- bare silicon (001) surface with a 2×1 reconstruction, band of the Si-Cl stretch of Cl bonded to Si (one mode per cell) at the reacting site after the step SiH3Cl(g) → SiH2Cl* + H* (at the two atoms of one dimer (bare Si and bare Si)), cell area 2.4 nm²: PBEsol (remark: not checked against measurements; the product may have lower forms; rough, from few k-points) infrared intensity (per cell, summed over both in-plane directions) 68 km/mol
- alpha-cristobalite SiO2 (101) surface carrying 4.9 × 10¹⁴ single silanols/cm², band of the O-H stretch of weakly hydrogen-bonded OH bonded to Si (one mode per cell) at the reacting site before the step O-H* + Hf(MeCp)2Me(OMe) → O-Hf(MeCp)2(OMe)* + CH4, cell area 1.6 nm²: rev-vdW-DF2 (remark: not checked against measurements) infrared intensity (per cell, field normal to the surface) 17 km/mol